DFT results

| Compound | System | Theory | Remark | Result |
|---|---|---|---|---|
| SiI$_{3}$CH$_{3}$(a) → SiI$_{2}$CH$_{3}$(a) + I(a) on the Si-terminated (111) face of TiSi$_{2}$, Strukturbericht C54 | - | RPBE//rev-vdW-DF2 | - | energy of the transition state relative to the gas-phase reactant 0.76 eV |
| reaction Al(hfac)(CH3)2* → Al(CH3)2* + hfac* on Rh(111) | hfac: hexafluoroacetylacetonate | optB88-vdW//rev-vdW-DF2 | the same calculation in rev-vdW-DF2 missed its lab check; DFT didn't follow the whole path | energy of the transition state relative to the gas-phase reactant -1.52 eV |
| surface reaction Mo(C$_{6}$H$_{6}$)$_{2}$_ads → Mo(C$_{6}$H$_{6}$)_ads + C$_{6}$H$_{6}$_ads on Mo(110) with a H precoverage of 11.4 × 10¹⁴ atoms/cm² | periodic surface cell of 1.75 square nanometres | rev-vdW-DF2 | this method missed its lab check on clean surfaces' barriers; any barrier to entering the layer is left out; DFT didn't follow the whole path | energy of the transition state relative to the gas-phase reactant -0.55 eV |
| the reaction Ru(dmbd)(CO)3* → Ru(dmbd)(CO)2* + CO* on Ru(0001) precovered with 7.5 O per nm² | 1.59 nm² cell, dmbd: 2,3-dimethylbutadiene | r²SCAN+rVV10//rev-vdW-DF2 | the same calculation in rev-vdW-DF2 missed its lab check on clean surfaces' barriers | energy of the transition state relative to the gas-phase reactant -2.66 eV; energy of the transition state less that on the clean surface, both relative to the gas 1.56 eV |